Computed values

## Ba-doped antipolar orthorhombic Pbca HfO2 with 3.12% Ba on the cation sites and 1.56% charge-compensating O vacancies on the O sites, εxx = εyy = 0% referred to the polar phase's (111) plane, this phase's own lowest-energy orientation, one SQS realization, Hf31BaO63
HSE06 on r²SCAN+rVV10 geometries results
remark: not checked against measurements
theoretical bandgap energy (counting any defect levels): 5.83 eV

## Mo-doped polar orthorhombic (Pca2_1) HfO2 with Mo on 6.25% of the cation sites and compensating vacancies on 3.12% of the cation sites, fully relaxed, single Hf29Mo2O64 SQS
r²SCAN+rVV10 results
Bader charge of Mo (average): 2.85 e
Bader charge of Hf (average): 2.73 e
Bader charge of O (average): -1.33 e

## amorphous Al2O3 with 7.2 OH per nm², full inhibitor layer of 1-hexyne (bound by BuCCH + H* → C6H11*), 1.11 nm² cell, 3.6 molecules per nm²
optB88-vdW//r²SCAN+rVV10 results
remark: r2SCAN+rVV10 missed its lab check on layers' densities and losses; one patch of a glass that a learned potential made; sensitive to the site; the slab has a lower form; this layer may not form
mean reaction energy per molecule: -2.01 eV
re-adsorption reaction energy of the least strongly bound molecule: -1.91 eV

## Ru (0001), bare, reaction Ru(tmm)(CO)3 → C7H5O3Ru* + H* (by C-H scission; Ru(tmm)(CO)3 = tricarbonyl(trimethylenemethane)ruthenium) at a full inhibitor layer of pivalic acid (bound by tBuCOOH → C5H9O2* + ½ H2; 3.8 per nm²), A = 1.57 nm² per cell
r²SCAN+rVV10 results
remark: not checked against measurements; the inhibitors move aside, over an unknown barrier; the top may be a constrained point on the way into the layer
apparent barrier (transition state vs. separated reactants): 1.00 eV
transition-state energy difference between the inhibited and uninhibited surfaces (inhibited − uninhibited, each at its best site): 4.63 eV

## vitreous Hf2Si2O5N2, reaction Si-N + HF → Si-F + H-N of one molecule with one Si-N bond, at one 1.68 Å bond picked as typical, with the attacked Si bonded to 3 O and 1 N, and the leaving N to 2 Si and 1 Hf at angles of 117° and 121° to the bond
r²SCAN+rVV10 results
remark: this method missed its lab check on reaction energies; a learned potential made the glass; other bonds change too; the search is unsure in glasses with a metal; the molecule splits at another bond first
ΔEr with respect to the isolated gas molecule and the empty glass host (exothermic if < 0): -0.68 eV

## amorphous Al2O3 film on amorphous SiO2, O atom (bonded to 3 Al at 1.72 to 1.96 Å; 3.1 Å from the defect's centre; 5.2 Å into the amorphous Al2O3 from the interface) at an O vacancy (charge -2; 4.4 Å into the amorphous Al2O3 from the interface) in a stack
r²SCAN ΔSCF on HSE06 geometries results
remark: atoms' shifts narrowly missed their lab check; one small model of the interface; includes a wider rearrangement of the stack
O 1s CLS vs. mean BE inside defect-free a-Al2O3: -1.10 eV

## dissociation of BN(C(CH3)(NCH3))(CH3)* into Me-amd* and B* on the Cu(111) surface, Me-amd: N,N'-dimethylacetamidinate
harmonic transition-state theory on rev-vdW-DF2 results
remark: this method missed its lab check on barriers
base-10 logarithm of the forward reaction rate constant in s⁻¹ at 200 °C: -9.8
base-10 logarithm of the forward reaction rate constant in s⁻¹ at 300 °C: -6.0
base-10 logarithm of the forward reaction rate constant in s⁻¹ at 400 °C: -3.2
300 °C reverse rate constant per site at unit coverages, log10(k/s⁻¹): 10.3

## amorphous In-Ga-Zn oxide (In:Ga:Zn = 2:2:1), O atom (bonded to 2 In and 2 Zn at 1.92 to 2.13 Å), defect-free, quenched sample 1
r2SCAN results
remark: such values missed their lab check; a learned potential made the glass
electric quadrupole coupling constant C_Q of the O-17 nucleus: 1.53 MHz
electric-field-gradient (EFG) asymmetry η: 0.54